Calculated properties

gallium vanadium bromide (Ga2VBr8) (space group C2/m) by r2SCAN+U+rVV10 => V/N 30.2 Å³ per atom
CaMgSc4S8 (space group R3m) by DFT (r2SCAN) => energy above the convex hull 112 meV per atom, E_coh 5.17 eV atom⁻¹, crystallographic density Dx 2.59 g/cc
copper cadmium aluminum telluride (CuCdAlTe3) (space group Cm) by r2SCAN+rVV10 shifted to the HSE06 gap => refractive index extrapolated to infinite wavelength 2.81, high-frequency relative permittivity 7.89, real refractive index (589 nm) 3.16, long-wavelength birefringence 0.075, refractive-index anisotropy at 589 nm 0.274, photon energy at which the direct absorption coefficient reaches 1 μm⁻¹ 1.77 eV
intermetallic ScCuGa5 (space group P4/mmm) by DFT (r2SCAN) => Bader volume averaged over Sc sites 11.3 Å3, Bader volume averaged over Cu sites 13.8 Å3, Bader volume averaged over Ga sites 18.3 Å3
α-bismuth(I) iodide (space group C2/m) by r2SCAN+rVV10 => linear pressure coefficient of Eg -137 meV/GPa, calculated derivative of the band gap with respect to ln V 1.96 eV, calculated slope of the minimum direct gap vs. ln(V/V0) 2.06 eV, bulk modulus of elasticity 14.4 GPa
beta-BaV2(P2O7)2 by r2SCAN+U => main component Vzz of the EFG tensor at Ba 14.1 ×10²¹ V/m², asymmetry parameter η of the Ba EFG tensor 0.67, modulus of the barium nuclear quadrupole coupling e²Qq/h 80.6 MHz, max. NQR freq. (Ba) 43.2 MHz, main component Vzz of the EFG tensor at V -8.38 ×10²¹ V/m², asymmetry parameter η of the V EFG tensor 0.24
barium tin nitride (BaSnN2) (space group I-42d) by DFT (r2SCAN) => energy above the convex hull 82 meV per atom, E_coh 4.16 eV atom⁻¹, crystallographic density Dx 6.36 g/cc, formation energy per atom including spin-orbit coupling -0.435 eV atom⁻¹
RbErGeBr6 (space group P312) by r2SCAN+rVV10 => me* in the ab plane 1.3 mₑ, conduction-band effective mass along c 1.4 mₑ
zinc manganese chromium selenide (Zn3MnCr8Se16) (space group R3m) by DFT (r2SCAN) => 3d orbital population per Zn atom (occupied states) 10, Zn 3d-band center vs. VBM (occupied states) -7.09 eV, 3d orbital population per Mn atom (occupied states) 5.3, Mn 3d-band center vs. VBM (occupied states) -3.29 eV, 3d orbital population per Cr atom (occupied states) 4.7, Cr 3d-band center vs. VBM (occupied states) -2.28 eV
stannous iodide (space group C2/m) by r2SCAN+rVV10 => V/N 38.4 Å³ per atom
C12H38CuO14S8 (space group P-1) by r2SCAN+rVV10 => Bader volume averaged over Cu sites 9.2 Å3, Bader volume averaged over H sites 5.7 Å3, Bader volume averaged over C sites 10.8 Å3, Bader volume averaged over O sites 16.7 Å3, Bader volume averaged over S sites 12.8 Å3
Ca6CuAg2 (space group Immm) by DFT (r2SCAN) => 3d orbital population per Cu atom (occupied states) 9.9, normalized first moment of the occupied Cu 3d projected density of states about EF -2.47 eV, 4d orbital population per Ag atom (occupied states) 9.9, normalized first moment of the occupied Ag 4d projected density of states about EF -5.28 eV
magnesium manganese gallium selenide (MgMnGa4Se8) (space group P-4) by r2SCAN+rVV10 => AFM–PM transition temperature TN 14 K, T_MFA 22 K, paramagnetic Curie temperature θp -29 K, spin-wave bandwidth 2.6 meV
LiCoP2O7 (space group P1) by r2SCAN+U => electron density-of-states effective mass 11 mₑ, electron effective density of states (Nc) at 300 K 9.7e+20 cm⁻³, splitting between the lowest CB and the next like-spin CB 0.03 eV, hole effective mass mp* 6.4 mₑ, hole density-of-states effective mass 6.8 mₑ, 300 K effective density of valence-band states NV 4.5e+20 cm⁻³
CsLaFeZr6Cl18 (space group P-31c) by hybrid DFT (HSE06) => calculated Eg (direct) 2.49 eV, calculated electronic band gap Eg with SOC included 2.46 eV
lanthanum palladium silicide (La3Pd7Si4) (space group C2/m) by DFT (r2SCAN) => 5d orbital population per La atom (occupied states) 2.2, normalized first moment of the occupied La 5d projected density of states about EF -2.82 eV, 4f orbital population per La atom (occupied states) 0.2, normalized first moment of the occupied La 4f projected density of states about EF -2.26 eV, 4d orbital population per Pd atom (occupied states) 9.2, normalized first moment of the occupied Pd 4d projected density of states about EF -3.48 eV